Simulation summary

Within PBE+D3(BJ), a sheet of SnPt2S3Se3 (space group Cm) (2 layers) (remark: doubtful) is found to have an electron affinity of 4.69 eV.

The (0001) surface of ilmenite-type MgGeO3 (space group R-3) (18.6 Å film) was studied in r²SCAN, where its electron affinity equals 1.20 eV.

The (010) surface of PbSn2O3 (space group No. 11) (7.9 Å film) was studied in PBE+D3(BJ), where its electron affinity equals 3.42 eV.

Within r2SCAN+D3(BJ), a nanosheet of HfSSe (space group No. 8) (2 layers) is found to have an electron affinity of 4.99 eV.